First-principles data

crystal	space group	method	remark	energy of formation [eV per atom]
Nb2 O8 Sc1 Y1	I4̄	SevenNet-l3i5 (machine-learned potential)	-	-3.01
Au1 Ba1 Bi2 Pt1	P2₁/m	PET-OMAD-S (machine-learned potential)	-	-0.58
Al2 Bi1 O8 Sb1	Cmmm	r2SCAN+rVV10	doubtful: it includes the strain energy of another functional's geometry	-2.20
La1 P1 S1 Zn1	R3̄m	PBEsol	-	-1.19
C1 N1 Ta2	P6̄m2	PET-OMAD-S (machine-learned potential)	-	-0.84
Mn3 Ni1	I4/mmm	LDA	doubtful: it includes the strain energy of another functional's geometry	0.01
ZrRhPdAl	I-4m2	PBEsol	-	-0.87
Na1 Ni1 O2	Pmmn	PBEsol	-	-1.17
Al1 Ge5 Ni4 Ta2	I4/mmm	PBEsol	-	-0.16
As2 Ca1 Pd1	Cmcm	MS-B86bl	doubtful: it includes the strain energy of another functional's geometry	-0.77
Ir1 Ru4	R3̄m	r2SCAN	-	0.06
La1 Mg8 Sb6	R3̄	r2SCAN+SOC	doubtful: it includes the strain energy of another functional's geometry	-0.60